First-principles data

Sn2S3Se (P3m1)
functional: PBE+D3(BJ)
volume: 23 Å³ per atom